Task: estimate the DFT-HSE06 result for TlMg2AlTe4 in I-42m, No. 121.
Answer: computed band-gap energy 1.6 eV